monoclinic (P21/c) HfO2 with Ca on 3.12% of the cation sites and compensating vacancies on 1.56% of the O sites, clamped to the polar phase's (111) plane at +1% biaxial strain, in its own lowest orientation, one quasi-random Hf31CaO63 cell
functional: DFT (PBEsol)
remark: not checked against measurements
shortest edge of the pseudocubic cell: 4.916 Å
middle edge of the pseudocubic cell: 5.077 Å
longest edge of the pseudocubic cell: 5.286 Å

rock-salt titanium(III) nitride, Ga$_\text{Ti}$
functional: r2SCAN meta-GGA
remark: not checked against measurements
relaxation volume: 0.5 Å³
slope of the formation energy with tensile biaxial strain in the (001) plane: -14 meV/%
slope of the formation energy with tensile strain under uniaxial stress along [100]: -6 meV/%

CaTiO$_3$-based perovskite alloy with 1 Mg on the Ti sublattice and 2 La on the Ca sublattice per 8 formula units, lowest-energy configuration found, zero stress, space group P1, pseudocubic axes with a ≤ b ≤ c
functional: DFT-LDA
remark: not checked against measurements; the perovskite cell's tilts and polarity may come from its cation order; functionals disagree on how polar it is; includes local shifts around the defects
mean polar displacement of Ti along a: 0.002 Å
mean polar displacement of Ti along b: 0.024 Å
mean polar displacement of Ti along c: 0.002 Å

aqueous-phase Si–C scission by F⁻ in the Si(CH$_2$SiH$_3$)$_2$(OH)-CH$_2$SiH$_3$ cluster model of SiC or SiCO, 3 additional explicit H₂O, etchant at 1 mol L⁻¹, associative reaction path
functional: LC-ωPBE-D3(BJ)/SMD//B3LYP-D4
remark: this method missed its lab check; the change with temperature is unreliable
log10 of the Eyring rate per bond in s⁻¹ (80 °C, 1 mol/L of etchant): -13.5

one Pt adatom on freestanding perfect h-BN monolayer with the in-plane lattice expanded by 4% biaxially, at the transition state for crossing the sheet
functional: r²SCAN+rVV10
deformation energy of the sheet: 7.68 eV

clean RuAl(110) slab, surface Al atom (bonded to 6 Ru and 3 Al, and to N of the adsorbate; 0.2 Å above the adsorbate-free surface's top heavy atom) beside intact adsorbed ZrCp(NMe2)3, adsorbed at an areal density of 1.00/nm²
functional: r²SCAN ΔSCF on r²SCAN+rVV10 geometries
remark: its lab check passed, but had no case like this; its calibration, in a metal, may not carry over
core-level Al 2p3/2 binding energy (from the Fermi level, calibrated to one measured line): 72.24 eV

amorphous mixed oxide of indium, gallium and zinc in the atomic proportions 1:1:2, In atom (bonded to 6 O; 3.77 Å from the defect) at interstitial H (charge +1; as a hydroxyl; nearest metals Ga at 2.3 Å, Zn at 2.4 Å, Ga at 2.7 Å, Zn at 2.9 Å and Ga at 3.6 Å)
functional: r2SCAN meta-GGA
remark: such values missed their lab check, which had only other elements; a learned potential made the glass
quadrupole coupling C_Q of ¹¹⁵In: -167 MHz
field-gradient asymmetry η: 0.70

the aqueous cleavage of the Si-O bond of SiF3-OSi(OH)2F (a cluster model of SiO2) by water, 3 further explicit waters, in pure water, associative path
functional: ωB97M-V/C-PCM//B3LYP-D4
remark: this method missed its lab check
Gibbs energy of the fourth transition state relative to the separated reactants (Si-O breaks, 25 °C): 25.4 kJ/mol
Gibbs energy of the product complex relative to the separated reactants (25 °C): 26.5 kJ/mol

an adlayer of (CH3)3CN on Si-terminated tetragonal MoSi2(112), 1.65 nm² cell
functional: r²SCAN+rVV10//rev-vdW-DF2
remark: not checked against measurements; the surface itself rearranges; at best metastable in rev-vdW-DF2; a forced packing, past saturation
mean formation energy per adsorbate (4.8 per nm², against CH4(g), NH3(g) and H2(g)): 3.46 eV

IrAl in Pm-3m, free-standing 1.85 nm diameter [100] nanowire, 60 atoms per repeat, as Al30Ir30
functional: RPBE on rescaled r²SCAN geometries
density of states at the Fermi level: 0.359 states/(eV atom)

RhCl(CO)$_2$/Rh(211) adsorption system
functional: optB88-vdW//rev-vdW-DF2
remark: the same calculation in rev-vdW-DF2 missed its lab check on binding energies; some starts fell apart, so it may be short-lived
harmonic free energy of adsorption at 10 Pa (200 °C): -2.94 eV
harmonic free energy of adsorption at 10 Pa (300 °C): -2.67 eV
harmonic free energy of adsorption at 10 Pa (400 °C): -2.40 eV

cubic scandium(III) oxide, N$_\text{O}$, defect charge of -1
functional: r2SCAN meta-GGA
Bader charge of O (mean over 2 atoms 3.4 Å from the defect's centre): -1.38 e
Bader charge of O (one atom 4.3 Å from the defect's centre): -1.39 e

Si$_3$N$_4$/Si(001), Si atom (bonded to 3 N at 1.69 to 1.97 Å and 1 Si at 2.32 Å; at the interface) in a stack
functional: PBEsol ΔSCF on HSE06 geometries
remark: atoms' shifts narrowly missed their lab check; one small model of the interface; the frozen core made Si's shifts 12% too large in test molecules
core-level Si 2p binding-energy shift (relative to the mean line inside the Si): 1.93 eV
initial-state part of the Si 2p shift (relative to the mean line inside the Si): 1.31 eV
final-state (screening) part of the Si 2p shift (relative to the mean line inside the Si): 0.62 eV

bare TiN(100) vs. a-SiO$_2$, σ(OH) = 4.1 nm⁻², initial uptake of bis(tert-butylimido)bis(dimethylamido)molybdenum after the inhibitor trimethoxy(propyl)silane (100 Pa; a full layer wherever it stays), gas-phase precursor at a pressure of 10 Pa
functional: transition-state theory on optB88-vdW//r²SCAN+rVV10 (no better than guessing on published processes)
remark: r2SCAN+rVV10 missed its lab check on sticking probabilities; first steps on ideal surfaces, not a film's selectivity; one patch of a glass that a learned potential made; the limits are for a further step that takes 1 s or no time; the slab has a lower form; this approach missed its lab check on selectivity; uptake on SiO2 may be too high; uptake on TiN(100) may be too high
lower limit of log10 of the uptake rate on TiN(100) over that on SiO2 (150 °C): -26.6
upper limit of log10 of the uptake rate on TiN(100) over that on SiO2 (150 °C): -22.7

gaseous SiH3NH
functional: ωB97M-V//ωB97X-D3(BJ)
remark: not checked against measurements
adiabatic electron affinity: 1.99 eV

α-germanium, Na$_\text{i}$, defect charge of +1
functional: r2SCAN meta-GGA
distance from Na to Ge (the 4 nearest Ge): 2.61 Å
stretching force constant between Na and Ge (the 4 nearest Ge): 3.8 eV/Å²
distance from Na to Ge (the 5th to 10th nearest Ge): 2.89 Å
stretching force constant between Na and Ge (the 5th to 10th nearest Ge): 1.6 eV/Å²

gas-phase reaction e + Mo(N$_2$) → Mo⁺ + N$_2$ + 2e
functional: r²SCAN-D4//ωB97X-D3(BJ)
remark: not checked against measurements
thermochemical threshold energy at 0 K: 7.49 eV

amorphous SiO2 with 4.1 OH per nm², reaction [C8H17O3P]H* + RuO4 → [C8H17O3P]ORuO2(OH)* at a full inhibitor layer of octylphosphonic acid (bound by OctPO3H2 + OH* → PC8H18O3* + H2O; 4.1 per nm²), less one molecule per cell,, 1.45 nm² cell
functional: r²SCAN+rVV10
remark: an unconfirmed saddle; one patch of a glass that a learned potential made; the reference layer relaxed to a lower form; the slab has a lower form
Bader charge of the reacting C atom at the transition state: -0.09 e
Bader charge of the reacting H atom at the transition state: 0.41 e

CH3 adsorbed on Si-terminated C54-TiSi2(111)
functional: detailed balance with unit sticking on optB88-vdW//rev-vdW-DF2
remark: the same calculation in rev-vdW-DF2 missed its lab check on binding energies
log10 of the desorption rate constant in s⁻¹ (200 °C): -4.8
log10 of the desorption rate constant in s⁻¹ (300 °C): -1.2
log10 of the desorption rate constant in s⁻¹ (400 °C): 1.4

reaction 4/3 IrAl(s) + IrCp(CO)2(g) → 2/3 Al2O3(s) + 7/3 Ir(s) + 23/4 C(s) + 5/4 CH4(g)
functional: RPBE//rev-vdW-DF2
remark: this method missed its lab check, putting depositions too far uphill
electronic reaction energy: -5.38 eV
reaction free energy with each gas at 1 bar (200 °C): -4.83 eV
reaction free energy with each gas at 1 bar (300 °C): -4.72 eV
reaction free energy with each gas at 1 bar (400 °C): -4.60 eV

amorphous InGaZnO4, O atom (of a hydroxyl; neighbours Ga at 1.89 Å (which has 4 O), In at 2.25 Å (6 O); H at 0.987 Å; 0.99 Å from the defect) at interstitial H (charge -1; as a hydroxyl; nearest metals Ga at 2.5 Å, Ga at 2.7 Å, In at 2.8 Å, Ga at 3.2 Å and Zn at 3.2 Å)
functional: LAK ΔSCF on r²SCAN geometries
remark: a learned potential made the glass; it may ionize in a larger cell; metals trap two of the electrons, and in HSE06 such forms are almost never as stable as charge +1; includes a lasting rearrangement of the glass; without the cell's charged background, about 0.2 eV higher per unit of positive charge
core-level O 1s binding-energy shift (relative to its element's mean in the defect-free film): 1.32 eV

amorphous mixed oxide of indium, gallium and zinc in the atomic proportions 2:1:2, O atom (bonded to 1 In, 1 Ga and 1 Zn; 3.26 Å from the defect) at interstitial H (charge -1; as a hydroxyl; nearest metals In at 2.6 Å, Zn at 2.7 Å, In at 2.7 Å, In at 2.7 Å and In at 2.8 Å)
functional: LAK on r²SCAN geometries
remark: such values missed their lab check; a learned potential made the glass; it may ionize in a larger cell; metals trap two of the electrons, and in HSE06 such forms are almost never as stable as charge +1; includes a lasting rearrangement of the glass
quadrupole coupling C_Q of ¹⁷O: -3.10 MHz

surface-bound Al(N(CH$_3$)$_2$)(C$_2$H$_5$) on Al$_3$Ti (110), Al-terminated
functional: optB88-vdW//rev-vdW-DF2
remark: the same calculation in rev-vdW-DF2 missed its lab check
formation energy (against Al(s), CH4(g), NH3(g) and H2(g)): 1.04 eV

CCH$_2$CHCCCH$_2$CHC* dissociation to CCHCH$_2$CCCHCHC* + H* at the (111) surface of iridium
functional: optB88-vdW//rev-vdW-DF2
remark: the same calculation in rev-vdW-DF2 missed its lab check
activation barrier from the adsorbed reactant: 0.92 eV